formula & case & theory & remark & QCC C_Q for Zn-67 [MHz] \\
\hline
amorphous InGaZnO4 & Zn atom (bonded to 4 O; 2.50 Å from the defect) at interstitial H (charge +1; as a hydroxyl; nearest metals Zn at 2.4 Å, Zn at 2.5 Å, Zn at 2.6 Å, In at 2.7 Å and Zn at 2.9 Å) & LAK on r2SCAN geometries & such values missed their lab check; a learned potential made the glass; includes a lasting rearrangement of the glass & -19.0 \\
amorphous mixed oxide of indium, gallium and zinc in the atomic proportions 1:1:4 & Zn atom (bonded to 5 O; 3.81 Å from the defect) at an O vacancy holding two H (charge 0; as two H on metals; the missing O was bonded to 1 Ga and 2 Zn; nearest metals Zn at 1.8 Å, Zn at 1.9 Å, Ga at 2.4 Å, Zn at 3.3 Å and Ga at 3.3 Å) & HSE06 on r2SCAN geometries & such values missed their lab check; a learned potential made the glass; the sign means little, as η is near 1 & -16.4 \\